Simulation summary

When Zn2Au3Ba3 (Cmcm, #63) is calculated with r²SCAN, the imaginary part of the interband dielectric function at 3 eV is 4.6 and the imaginary part of the interband dielectric function at 5 eV is 5.2. When GaIr2Ni4Si (P-4m2, #115) is calculated with r²SCAN, the imaginary part of the interband dielectric function at 0.5 eV is 50, the imaginary part of the interband dielectric function at 0.75 eV is 38, the imaginary part of the interband dielectric function at 1 eV is 38, the imaginary part of the interband dielectric function at 1.25 eV is 37, the imaginary part of the interband dielectric function at 1.5 eV is 32 and the imaginary part of the interband dielectric function at 2 eV is 27. We ran r²SCAN on Pt6PdNb2 (C2/m, #12) and found that its imaginary part of the interband dielectric function at 0.5 eV is 71, its imaginary part of the interband dielectric function at 0.75 eV is 63, its imaginary part of the interband dielectric function at 1 eV is 55, its imaginary part of the interband dielectric function at 1.25 eV is 49, its imaginary part of the interband dielectric function at 1.5 eV is 42 and its imaginary part of the interband dielectric function at 2 eV is 30. We ran r²SCAN on Cu3Y4O4S4 (I-42m, #121) and found that its imaginary part of the interband dielectric function at 0.5 eV is 5.6, its imaginary part of the interband dielectric function at 0.75 eV is 0.29, its imaginary part of the interband dielectric function at 1 eV is 0.52, its imaginary part of the interband dielectric function at 1.25 eV is 0.49, its imaginary part of the interband dielectric function at 1.5 eV is 0.79 and its imaginary part of the interband dielectric function at 2 eV is 2.1. We ran r²SCAN on TiRhIr4 (Cmmm) and found that its imaginary part of the interband dielectric function at 3 eV is 27 and its imaginary part of the interband dielectric function at 5 eV is 7.6. We ran r²SCAN on IrVGe (P-6m2, #187) and found that its imaginary part of the interband dielectric function at 3 eV is 19 and its imaginary part of the interband dielectric function at 5 eV is 11. We ran r²SCAN+rVV10 on Zn3SrSb3 (R-3, #148) and found that its imaginary part of the interband dielectric function at 3 eV is 14 and its imaginary part of the interband dielectric function at 5 eV is 12. When ordered Hf0.5Zr0.5Cu3 (Pmm2, #25) is calculated with r²SCAN, the imaginary part of the interband dielectric function at 0.5 eV is 56, the imaginary part of the interband dielectric function at 0.75 eV is 37, the imaginary part of the interband dielectric function at 1 eV is 28, the imaginary part of the interband dielectric function at 1.25 eV is 23, the imaginary part of the interband dielectric function at 1.5 eV is 18 and the imaginary part of the interband dielectric function at 2 eV is 16.